Calculated properties

[PET-OMAD-S (machine-learned potential)] KNaSbNbO6 in F-43m, -1.5% biaxial strain in the (110) plane: total energy per atom referenced to zero strain = 6.104 meV/atom, mean in-plane stress (negative in compression) = -5.391 GPa